Calculations on Cd5PbS3Se3 [No. 8] (+1.5% shear strain between [100] and [010]) with PBEsol yield an energy relative to the unstrained cell of 0.104 meV/atom and a shear stress of 0.077 GPa.